Simulation summary

Q: What does r2SCAN give for a Ge dopant on an Al site (Ge(Al)) in SrBi2Al2O7 [R32] (1 in every 8 substituted)?
A: The cell length a is 5.435 Å, the c-axis lattice parameter is 23.28 Å, the average nearest-neighbor distance at the 4-coordinate dopant site is 1.756 Å and the per-atom volume change ΔV/V0 is -0.297 %.

Q: What does r2SCAN give for a neutral Al-site vacancy (V(Al)) in Y3CuGa2Al3 [P31m] (27 atoms per supercell)?
A: The electronic DOS in a window of about ±0.4 eV centered on the Fermi energy is 0.356 states/eV per atom.

Task: estimate the PBEsol result for a neutral Ni-site vacancy (V(Ni)) in TiPdNi4 [F-43m] (24 atoms per supercell).
Answer: electronic DOS in a window of about ±0.4 eV centered on the Fermi energy 1.206 states/eV per atom, spin polarisation in the vicinity of the Fermi level -9.31 %, net μ_spin per cell 1.835 Bohr magnetons and largest local magnetic moment (spin contribution) 0.182 Bohr magnetons

Task: estimate the MACE-MPA-0 (machine-learned potential) result for a Cu dopant on a Ge site (Cu(Ge)) (site 2 of 2) in ordered CoGe0.5Si0.5 [R3] (1 in every 8 substituted).
Answer: substitution energy 0.46 eV

Q: What does TM give for a Cr dopant on a Ge site (Cr(Ge)) in Zr5Ge3 [P6_3/mcm] (x_Cr = 16.7%)?
A: The electronic DOS in a window of about ±0.4 eV centered on the Fermi energy is 0.764 states/eV per atom.

Task: estimate the PBEsol result for a Sr dopant on a K site (Sr(K)) in KAuCdSe2 [P-1] (1 in every 6 substituted).
Answer: cell length a 5.253 Å, b-axis length 7.225 Å, c-axis lattice parameter 7.495 Å, average nearest-neighbor distance at the 6-coordinate dopant site 3.173 Å and per-atom volume change ΔV/V0 -2.597 %

Task: estimate the r2SCAN result for a neutral Sn antisite on the Au site (Sn(Au)) (next to 1 Au, 1 In and 6 Sn) in Au4In3Sn2Sb [P3m1] (30-atom host supercell, chemical potentials taken from the elemental phases).
Answer: E_form 0.95 eV

Q: What does r2SCAN give for CuIrPt2Ni4Al8 [C2/m]?
A: The average bond length from Ir to its 8 closest atoms is 2.550 Å and the average bond length from Cu to its 8 closest atoms is 2.533 Å.

Q: What does SevenNet-0 (machine-learned potential) give for the (100) surface of LaNiCuAl2 [P4/nmm] (6.3 Å film)?
A: The γ_surf is 1.06 J/m^2.

Q: What does PBEsol give for a neutral Ti antisite on the Pd site (Ti(Pd)) in TiPd4 [I4/m] (supercell size: 30 atoms, chemical potential limit: Pd-rich)?
A: The E_form is 1.42 eV.

Q: What does BEEF-vdW give for neutral H at an interstitial site (H(i)) in Ag2GaAlO4 [I-4] (32-atom host supercell, chemical potentials taken from the elemental phases) (remark: doubtful: it includes the strain energy of another functional's geometry)?
A: The E_form is 0.93 eV.

Task: estimate the PBEsol result for a neutral In-site vacancy (V(In)) (site 1 of 7) in In7P2As4Sb [R3m] (42-atom host supercell, chemical potentials taken from the elemental phases) (remark: doubtful: it relaxed to a cell whose proportions differ from the given one's by over 8%).
Answer: E_form 3.80 eV

Task: estimate the r2SCAN result for the (110) surface of Ti5MoZn4 [P4/mmm] (4.5 Å film).
Answer: mean nearest-neighbor separation 2.612 Å, slab thickness between the outermost nuclei 3.094 Å and shortest interatomic distance 2.527 Å

Q: What does HSE06 give for a neutral O-site vacancy (V(O)) (4-fold site) in Na4MoN2O2 [P-1] (36-atom host supercell, chemical potentials taken from the elemental phases)?
A: The E_form is 4.77 eV.

Q: What does r2SCAN give for a sheet of Sc4C2F3?
A: The electronic DOS in a window of about ±0.4 eV centered on the Fermi energy is 0.288 states/eV per atom.

Task: estimate the PBEsol result for Cs2Hg2Br2I3Cl [Pm] (remark: doubtful: the cell and its end members may not have kept one structure).
Answer: ΔH_mix relative to CsHgBrI2 (P21/m) and CsHgBrCl2 (P21/m) 1.674 meV/atom

Task: estimate the r2SCAN result for a neutral Fe interstitial in Gd3FeAlS7 [P63] (24-atom cell).
Answer: net μ_spin per cell 52 Bohr magnetons and largest local magnetic moment (spin contribution) 7.012 Bohr magnetons

Q: What does HSE06 give for the (010) surface of γ-CsPbI3 [Pnma] (9.5 Å film)?
A: The electron affinity is 2.64 eV.

Q: What does r2SCAN+D3(BJ)-ATM give for the (110) facet of ordered Cd0.5Hg0.5Te [I-42d] (11.5 Å thin film)?
A: The γ_surf is 0.30 J/m^2.

Q: What does PBEsol give for the (110) facet of BaZnOS [Pca2_1] (10.2 Å thin film)?
A: The ionization potential is 4.17 eV.

Task: estimate the SCAN+rVV10 result for ZnMn2SnO6 [R3].
Answer: largest local magnetic moment (spin contribution) 4.310 Bohr magnetons

Q: What does vdW-DF2 give for CaIrP [I4_1md]?
A: The electronic DOS in a window of about ±0.2 eV centered on the Fermi energy is 0.421 states/eV per atom.

Task: estimate the HISS+SOC result for the (11-20) facet of Ga2Al2P3As [P3m1] (7.8 Å thin film).
Answer: calculated minimum direct band gap 2.774 eV

Q: What does HSE06 give for the (11-20) facet of V4InC2Sb [P-6m2] (6.1 Å thin film)?
A: The electron work function is 4.13 eV.